DFT results

| Formula | Space group | Theory | Result |
|---|---|---|---|
| antiperovskite Pt3SrP | - | r2SCAN | unscreened plasma energy of free electrons 3.66 eV; least unscreened plasma energy over polarisations 3.46 eV; sunlight absorbed by an opaque piece 45 %; daylight through a 10 nm film 21 %; mean interband ε2 from 800 to 2500 nm 27 |
| IrZr2As | P2_1/m | r2SCAN | unscreened plasma energy of free electrons 3.38 eV; least unscreened plasma energy over polarisations 2.99 eV; lowest plasmon 17.39 eV; sunlight absorbed by an opaque piece 50 %; daylight through a 10 nm film 25 %; width of hyperbolic range 0.00 eV |
| Al7GaLa2 | P-4m2 | r2SCAN | unscreened plasma energy of free electrons 4.56 eV; lowest plasmon 13.43 eV; plasmonic quality −ε1/ε2 at 633 nm 0.15; sunlight absorbed by an opaque piece 35 %; daylight through a 10 nm film 17 %; width of hyperbolic range 0.00 eV |
| Ga2Pt3As | Cmcm | r2SCAN | unscreened plasma energy of free electrons 5.21 eV; least unscreened plasma energy over polarisations 5.08 eV; lowest plasmon 14.71 eV; plasmonic quality −ε1/ε2 at 633 nm 0.49; sunlight absorbed by an opaque piece 35 %; daylight through a 10 nm film 32 % |
| Au3YLa | Cmcm | r2SCAN | unscreened plasma energy of free electrons 3.50 eV; least unscreened plasma energy over polarisations 2.73 eV; lowest plasmon 11.95 eV; plasmonic quality −ε1/ε2 at 633 nm 0.74; sunlight absorbed by an opaque piece 38 %; daylight through a 10 nm film 40 % |
| In2RhCa3 | C2/c | r2SCAN | unscreened plasma energy of free electrons 2.56 eV; least unscreened plasma energy over polarisations 2.15 eV; lowest plasmon 10.30 eV; plasmonic quality −ε1/ε2 at 633 nm 0.15; sunlight absorbed by an opaque piece 45 %; daylight through a 10 nm film 30 % |
| Y6Sn2SbTe3 | C2/m | r²SCAN+rVV10 | unscreened plasma energy of free electrons 3.04 eV; least unscreened plasma energy over polarisations 2.93 eV; lowest plasmon 0.70 eV; width of clear window above plasmon 0.00 eV; sunlight absorbed by an opaque piece 62 %; daylight through a 10 nm film 39 % |
| CaMgAu2Ga2 | P-3m1 | r2SCAN | unscreened plasma energy of free electrons 6.15 eV; least unscreened plasma energy over polarisations 3.88 eV; lowest plasmon 12.70 eV; plasmonic quality −ε1/ε2 at 633 nm 0.80; sunlight absorbed by an opaque piece 36 %; daylight through a 10 nm film 36 % |